1. gas-phase reaction Zr(N(CH3)2)4 + HI → Zr(N(CH3)2)3I + HN(CH3)2: ωB97X-D3(BJ) d(Zr–I) of the new bond in the first product 2.75 angstrom, MBO of the newly formed Zr–I bond in product 1 0.97, charge on Zr in the first product from Hirshfeld population analysis 0.57 e, r(H–N) for the bond formed in the second product 1.01 angstrom, Mayer bond order (MBO) of the newly formed H–N bond in the second product 0.98